{"compound": "cubic YPtSn", "space_group": "#216", "method": "MACE-MPA-0 (machine-learned potential)", "volume [Å³ per atom]": 25.1}
{"compound": "monoclinic InGaBAlP4", "space_group": "#6", "method": "DFT-r2SCAN", "mean distance from Ga to its 4 nearest neighbours [Å]": 2.364, "mean distance from B to its 4 nearest neighbours [Å]": 2.100}
{"compound": "Ca2N", "space_group": "R-3m", "system": "(11-20) surface, 5.3 Å film", "method": "DFT-r2SCAN", "calculated band gap [eV]": 0.00}
{"compound": "orthorhombic TiWGe2Si2", "space_group": "#22", "system": "(110) surface, 8.2-Å-thick slab", "method": "optB86b-vdW", "density of states within about 0.2 eV of the Fermi level [states/eV per atom]": 0.599}
{"compound": "orthorhombic Ge2PBr", "space_group": "#31", "system": "nanosheet, 2-layer slab", "method": "vdW-DF-cx", "ionization energy [eV]": 5.43}
{"compound": "orthorhombic KLiAu2S2", "space_group": "#38", "system": "(010) surface, 14.7-Å-thick slab", "method": "HSE06@PBE", "remark": "doubtful: the cells may differ in a second way, such as a distortion that only some of them made, so their differences needn't come from the stated change", "calculated band gap [eV]": 2.48}
{"compound": "marcasite-type RuP2", "system": "Co_Ru defect, doped with 12.5% cobalt", "method": "DFT-PBEsol", "remark": "doubtful: the moment doesn't fit the electron count, so bands are partly filled on this k-mesh", "calculated gap between filled and empty levels [eV]": 0.000}
{"compound": "Mn3Co2Ni7", "space_group": "P2/m", "method": "DFT-r2SCAN", "density of states within about 0.4 eV of the Fermi level [states/eV per atom]": 0.621, "spin polarisation near the Fermi level [%]": -42.41, "largest spin moment on one atom [μB]": 3.548}